First-principles data

[r2SCAN+U] Cu2Mg(PO4)2 (C2, no. 5): atomic volume = 11 Å³/atom
[DFT-r2SCAN] Tm2Fe2Si2C (C2/m, no. 12): mean atoms-in-molecules (AIM) basin volume for Tm = 14.5 Å³, mean atoms-in-molecules (AIM) basin volume for Fe = 13.2 Å³, mean atoms-in-molecules (AIM) basin volume for Si = 18.5 Å³, mean atoms-in-molecules (AIM) basin volume for C = 12.7 Å³
[DFT-r2SCAN] La5Cu4P4O4Cl2 (I4/mmm): colour parameter L* = 66, CIELAB a* = -8, CIELAB b* = -5, colour coordinate C* (CIELAB) = 9
[r2SCAN+rVV10] Cs6WP4 (P6_3mc, no. 186): EFG Vzz (W) = 2.86 ×10²¹ V/m², η of the EFG at W = 0.00
[DFT-r2SCAN] Rh2CoGa (P4/mmm, no. 123): 450 nm reflectance = 53 %, 550 nm reflectance = 53 %, 633 nm reflectance = 56 %, 650 nm reflectance = 57 %
[DFT-HSE06] TlCuFeF6 (C2): calculated minimum vertical gap between the valence and conduction bands = 3.93 eV, calculated band-gap energy (incl. SOC) = 3.81 eV
[DFT-r2SCAN] HgWO3F2 (P21/m): enthalpy of formation = -2.0 eV atom⁻¹
[DFT-r2SCAN] Sr2HfIrO6 (Fm-3m, no. 225): colour parameter L* = 41, CIELAB a* = -1, CIELAB b* = -7, colour coordinate C* (CIELAB) = 7
[DFT-r2SCAN] Ni3Ir (Cmmm): plasma frequency ωp = 6.15 eV, RMS Fermi velocity = 4.13 ×10⁵ m/s, λ × ρ0 = 6.19 ×10⁻¹⁶ Ω m², ħω_p,min = 5.48 eV, maximum plasma frequency = 7.16 eV, resistivity × MFP along the best axis = 4.76 ×10⁻¹⁶ Ω m²
[DFT-r2SCAN] C36 TiCr2 (P6_3/mmc, no. 194): average Bader charge of Ti = 1.28 e, average Bader charge of Cr = -0.64 e
[DFT-r2SCAN] SrCaRu2O8 (P-3m1, no. 164): average Bader charge of Sr = 1.70 e, average Bader charge of Ca = 1.66 e, average Bader charge of Ru = 2.13 e, average Bader charge of O = -0.95 e
[DFT-r2SCAN] MnGa (I41/amd): width of the hyperbolic region = 0.00 eV, mean imaginary dielectric constant ε₂ due to interband transitions at wavelengths of 800 to 2500 nm = 26